interface-adjacent O vacancy for o-Hf0.5Zr0.5O2(100) on a-SiO2, 0.3 Å into the orthorhombic Hf0.5Zr0.5O2 from interface 2, total charge 0, reaction: the O vacancy + H2 → 2 H on its cations by DFT-r2SCAN (remark: one path at one site in one model; may include a change elsewhere in the stack; only H's modes are counted; not checked against measurements) -> zero-point correction to the forward barrier (with hydrogen) 0.068 eV, zero-point correction to the forward barrier (with deuterium) 0.048 eV, zero-point correction to the reverse barrier (with hydrogen) -0.062 eV, zero-point correction to the reverse barrier (with deuterium) -0.044 eV, zero-point correction to the reaction energy (with hydrogen) 0.130 eV, zero-point correction to the reaction energy (with deuterium) 0.092 eV
vanadium(III) nitride in P-6m2, #187, tantalum at the vanadium position by optB86b-vdW on r2SCAN geometries (remark: not checked against measurements) -> solution energy (against bulk Ta and bulk V) 0.51 eV
reaction Ru(acac)2(CO)* → Ru(acac)(CO)* + acac* on Al/Ru-terminated RuAl(110), acac: acetylacetonate by rev-vdW-DF2 -> Ru-O distance in the transition state (breaking bond) 2.98 Å, magnitude of the transition state's imaginary frequency (rigid slab) 78 cm-1, net Bader charge on the adsorbate in the transition state -2.63 e, zero-point correction to the forward barrier -0.02 eV
HCHO* dissociation to HCO* and H* on Rh(111) with 1.9 preadsorbed methylcyclopentadienyl groups per nm², slab cell with a surface area of 1.57 nm² by r2SCAN+rVV10//rev-vdW-DF2 (remark: the same calculation in rev-vdW-DF2 missed its lab check on clean surfaces' barriers; the slab's lower magnetic state isn't used) -> activation barrier from the adsorbed reactant 0.02 eV, reverse activation barrier from the separately adsorbed products 0.66 eV
HCOOH* → HCOO* + H* on Mo(110) already carrying 1.8 × 10¹⁴ CH2CHCHCH2/cm², slab cell with a surface area of 1.12 nm² by harmonic transition-state theory on optB88-vdW//rev-vdW-DF2 (remark: the same calculation in rev-vdW-DF2 missed its lab check on clean surfaces' barriers; the layer has a lower arrangement that the search missed) -> log10 of the forward rate constant in s⁻¹ (200 °C) 8.4, log10 of the forward rate constant in s⁻¹ (300 °C) 9.2, log10 of the forward rate constant in s⁻¹ (400 °C) 9.8, log10 of the backward rate constant in s⁻¹ (300 °C, per site at unit coverages) -3.4
α-cristobalite SiO2(101) with 4.9 single silanols per nm², after adding 4.9 HCl per nm², one impact of a neutral 25 eV Ar atom, normal incidence, aimed 0.1 Å from the highest Si atom, on a line passing 1.42 Å from Cl 2.3 Å above the top and 0.07 Å from H 0.8 Å above the top, slab at 0 K by r2SCAN+rVV10 on r2SCAN geometries (remark: not checked against measurements; one trajectory, not a mean) -> lasting energy change (of the relaxed slab and whatever left it, at rest, over the untouched slab and the free projectile) 1.24 eV
bare β-Si3N4(0001), reaction Ti(NMe2)4 → Ti(NMe2)3* + NMe2* (dissociative adsorption), A_cell = 1.50 nm² by r2SCAN+rVV10 (remark: other bonds change too) -> zero-point correction to the reaction energy (from the separated reactants to the product) 0.11 eV
Ru2Al3 in I4/mmm, Br trapped at a vacancy of Al, the lowest of the inequivalent Al sites, Br next to 5 Ru and 5 Al, including the vacancy's formation, Br taken from Br2 gas, removed Al referred to the pure element by r2SCAN+rVV10 on rescaled r2SCAN geometries (remark: not checked against measurements) -> solution energy (without zero-point energy) 3.30 eV, solution energy (with zero-point energy from r2SCAN) 3.33 eV
Ge(SiH3)(OH)2–SiH3 + H2O (aqueous Ge–Si cleavage, SiGe cluster model), neat H₂O, direct path not via an adduct, 2 added explicit H₂O by LC-ωPBE-D3(BJ)/SMD//B3LYP-D4 (remark: this method missed its lab check) -> Gibbs energy of the reactant complex relative to the separated reactants (25 °C) 17.4 kJ/mol, Gibbs energy of the first transition state relative to the separated reactants (Ge-O forms and Ge-Si breaks, 25 °C) 176.6 kJ/mol, Gibbs energy of the intermediate relative to the separated reactants (with the bond broken and a new group on the center, 25 °C) 169.2 kJ/mol, Gibbs energy of the product complex relative to the separated reactants (25 °C) -4.0 kJ/mol
Si(100)-2×1 slab with the dangling bond of every dimer atom saturated by one H, reaction Si-H* + Zr(NEtMe)4 → Si-NEtMe* + ZrH(NEtMe)3 (ligand's swap with surface hydrogen), A_cell = 1.18 nm² by HSE06-D3(BJ)//r2SCAN+rVV10 (remark: not checked against measurements) -> adsorption energy before reaction (negative if bound) -1.02 eV, reaction energy (from the separated reactants to the separated products) 0.35 eV, reaction energy (from the separated reactants to the adsorbed products, before desorption) -0.76 eV, desorption energy of the gaseous product 1.10 eV
bare NiSi (010) substrate (Pnma axes, b < a, c), N atom (bonded to 2 C and Ta, and to Si of the surface) of intact adsorbed Ta(NMe2)5, adsorbate coverage of 0.44 per nm² by RPBE ΔSCF on r2SCAN+rVV10 geometries (remark: not checked against measurements; the thin slab distorts; the surface is metastable, as it has a lower form; at best metastable, as a reacted form is lower) -> core-level N 1s binding-energy shift (relative to N bonded to 2 C and Ta in gaseous Ta(NMe2)5, a mean over 5 such atoms, after adding the adsorbate-free surface's work function) 1.65 eV
α-Al2O3(0001) slab with a fluorinated surface holding 10.2 F per nm², ligand transfer F* + SiHCl(CH3)2 → H* + SiFCl(CH3)2, which hands H to a top Al atom (originally bonded to 2 O and 2 F), 1.37 nm² slab cell by rev-vdW-DF2//r2SCAN+rVV10 (remark: not checked against measurements; the starting site has a lower form) -> adsorption energy before reaction (negative if bound) -0.38 eV, reaction energy (from the separated reactants to the separated products) 0.22 eV, reaction energy (from the separated reactants to the adsorbed products, before desorption) -0.18 eV, desorption energy of the gaseous product 0.40 eV